Calculated properties

formula, space group, case, functional, remark, result
zircon-type ScPO4, I41/amd, -1% biaxial strain in the (001) plane, DFT (PBE), -, lowest zone-centre optic mode frequency (negative when imaginary) 123.2 cm⁻¹; one-third of the trace of the high-frequency dielectric tensor 3.823; mean long-wavelength refractive index 1.955; double refraction (n_e − n_o) 0.139
tin monosulfide, P6_3mc, -, rev-vdW-DF2, -, lowest zone-centre optic mode frequency (negative when imaginary) 43.61 cm⁻¹
ordered Sn0.5Si0.5O2, Cmmm, under biaxial strain of -1% in the (001) plane, DFT (PBEsol), -, lowest zone-centre optic mode frequency (negative when imaginary) 128.2 cm⁻¹; one-third of the trace of the high-frequency dielectric tensor 4.039; mean long-wavelength refractive index 2.010
bismuth arsenate, Cmmm, -, SevenNet-l3i5 (machine-learned potential), -, lowest zone-centre optic mode frequency (negative when imaginary) 63.34 cm⁻¹
iron lithium selenide Fe3Li3Se4, Cm, -, PET-OMat-S (machine-learned potential), not the ground state, lowest zone-centre optic mode frequency (negative when imaginary) 51.44 cm⁻¹
ordered Ga0.5Al0.5P0.5Sb0.5, R3m, under biaxial strain of +2% in the (0001) plane, DFT (PBE), -, lowest zone-centre optic mode frequency (negative when imaginary) 70.39 cm⁻¹
B2CS, R3m, external pressure of 4.5 GPa, DFT (PBEsol), -, lowest zone-centre optic mode frequency (negative when imaginary) 280.3 cm⁻¹; one-third of the trace of the high-frequency dielectric tensor 8.345
TaRhCo2, P4/mmm, -0.75% biaxial strain in the (100) plane, PET-OMat-S (machine-learned potential), -, lowest zone-centre optic mode frequency (negative when imaginary) 136.0 cm⁻¹
cubic gallium arsenide, -, under biaxial strain of +3% in the (001) plane, PBE+D3(BJ), -, lowest zone-centre optic mode frequency (negative when imaginary) 264.0 cm⁻¹
ordered AlAs0.5Sb0.5, P4/mmm, external pressure of 1 GPa, r2SCAN meta-GGA, -, lowest zone-centre optic mode frequency (negative when imaginary) -62.34 cm⁻¹
MoSeTe, P-6m2, -, MACE-MPA-0+D3(BJ) (machine-learned potential), -, lowest zone-centre optic mode frequency (negative when imaginary) 20.46 cm⁻¹
AgAu2 intermetallic, Immm, -, DFT (PBEsol), -, lowest zone-centre optic mode frequency (negative when imaginary) 69.64 cm⁻¹
sodium cobalt iron fluoride Na2CoFeF6, C2/m, -, CHGNet 0.3.0 (machine-learned potential), -, lowest zone-centre optic mode frequency (negative when imaginary) 51.03 cm⁻¹
TaSiC2, R3m, -, DFT (PBEsol), -, lowest zone-centre optic mode frequency (negative when imaginary) 136.3 cm⁻¹
wurtzite AlN, P63mc, -2% uniaxial strain along [0001], PBE+D2, -, lowest zone-centre optic mode frequency (negative when imaginary) 230.5 cm⁻¹
Ti2GeO6, C2, -, MACE-MPA-0+D3(BJ) (machine-learned potential), -, lowest zone-centre optic mode frequency (negative when imaginary) 91.78 cm⁻¹
palladium nickel platinum germanide Pd2NiPtGe4, Pm, -, SevenNet-0 (machine-learned potential), -, lowest zone-centre optic mode frequency (negative when imaginary) 53.46 cm⁻¹
ordered Hf0.5Ti0.5S2, P-3m1, +1.2% [0001] uniaxial strain, optB88-vdW, -, lowest zone-centre optic mode frequency (negative when imaginary) -67.60 cm⁻¹
ordered Sn0.5Ge0.25Si0.25O2, C2, -, MACE-MPA-0+D3(BJ) (machine-learned potential), -, lowest zone-centre optic mode frequency (negative when imaginary) 66.89 cm⁻¹
tungsten disulfide, P6_3/mmc, under biaxial strain of +1% in the (0001) plane, DFT-LDA, -, lowest zone-centre optic mode frequency (negative when imaginary) 30.72 cm⁻¹
CdPbSeTe, P3m1, -, DFT (PBE), -, lowest zone-centre optic mode frequency (negative when imaginary) 20.33 cm⁻¹
Ga8As7P, P3m1, -0.8% biaxial strain in the (0001) plane, PET-MAD-S 1.6+D3(BJ) (machine-learned potential), -, lowest zone-centre optic mode frequency (negative when imaginary) 30.72 cm⁻¹
Ag4I3Cl, Pm-3m, -, DFT-LDA, -, lowest zone-centre optic mode frequency (negative when imaginary) -27.75 cm⁻¹
InGaPSb, P3m1, -2.4% biaxial strain in the (0001) plane, DFT (PBEsol), -, lowest zone-centre optic mode frequency (negative when imaginary) 40.22 cm⁻¹
Sc4InAlN6, C2/m, +2% uniaxial strain along [001], DFT (PBE), -, lowest zone-centre optic mode frequency (negative when imaginary) 125.1 cm⁻¹
hafnium vanadium nitride HfVN2, P-6m2, -, PET-OMat-S (machine-learned potential), -, lowest zone-centre optic mode frequency (negative when imaginary) 164.8 cm⁻¹
ordered InP0.5As0.5, P-4m2, external pressure of 2 GPa, rSCAN, -, lowest zone-centre optic mode frequency (negative when imaginary) 51.05 cm⁻¹
magnesium tin nitride, R3m, external pressure of 2.5 GPa, DFT (PBE), -, lowest zone-centre optic mode frequency (negative when imaginary) 119.8 cm⁻¹
PdFe intermetallic, R-3m, -, PET-OMat-S (machine-learned potential), -, lowest zone-centre optic mode frequency (negative when imaginary) 109.4 cm⁻¹
CeOTe, F-43m, -, DFT-LDA, -, lowest zone-centre optic mode frequency (negative when imaginary) -127.5 cm⁻¹; double refraction (n_e − n_o) 0.000
MoAl2, Fm-3m, -, EAM (force field), -, lowest zone-centre optic mode frequency (negative when imaginary) 167.4 cm⁻¹
GeZrO4, Cmmm, -, rigid-ion Morse (force field), -, lowest zone-centre optic mode frequency (negative when imaginary) 137.5 cm⁻¹